crystal  symmetry  case  functional  energy relative to the unstrained cell [meV/atom]  mean in-plane stress, positive in tension [GPa]
Ag3Mn3VS8  R-3m  +1.5% biaxial strain in the (0001) plane  SevenNet-l3i5 (machine-learned potential)  2.346  1.340
ordered Sn0.5Ge0.125Si0.375  Cm  +1.6% biaxial strain in the (001) plane, other dimensions held  SevenNet-0 (machine-learned potential)  4.691  1.632
Y2Fe2In  Cmmm  -1.6% biaxial strain in the (010) plane  SevenNet-l3i5 (machine-learned potential)  3.355  -1.612
Cu2HgSiSeTe3  Cm  +2% biaxial strain in the (100) plane  MACE-MPA-0 (machine-learned potential)  6.109  1.721